Simulation summary

We ran r2SCAN meta-GGA on In2SnBi2 (C2/m) (+1% biaxial strain in the (100) plane) and found that its direction-averaged in-plane stress σip (positive for tension) is 0.478 GPa.

When La4 O4 Se3 (Amm2, orthorhombic) (-2.4% isotropic strain within the (010) plane) is calculated with DFT-LDA, the direction-averaged in-plane stress σip (positive for tension) is -4.259 GPa.

We ran DFT-LDA on As2 O1 S1 Se1 (P1, triclinic) (-2.4% equibiaxial strain in (010), other strain components zero) (remark: doubtful: it relaxed to a cell whose proportions differ from the given one's by over 8%) and found that its direction-averaged in-plane stress σip (positive for tension) is -2.055 GPa.

We ran HSE06 hybrid DFT on zinc-blende mercury(II) selenide (F-43m, cubic) (+2% equibiaxial strain in (110), other strain components zero) and found that its direction-averaged in-plane stress σip (positive for tension) is 2.080 GPa.